Simulation summary

| Crystal | Space group | Case | Theory | Remark | Result |
|---|---|---|---|---|---|
| tin(IV) iodate (Sn(IO3)4) | P-1 | point defect Li_{i}, at the chemical potentials of the host's decomposition phases | r2SCAN+rVV10 with HSE06 band edges | further charges may be stable | formation energy with the Fermi level at midgap 0.38 eV |
| GaIn3P4 | P-43m | vanadium on the Ga site, growth conditions giving the lowest defect formation energy | r2SCAN with HSE06 band edges | - | formation energy at the VBM for charge state +2 1.46 eV; formation energy at the VBM for charge state +1 1.28 eV; formation energy at the VBM for charge state 0 1.35 eV; formation energy at the VBM for charge state -1 2.92 eV; formation energy at the VBM for charge state -2 5.30 eV |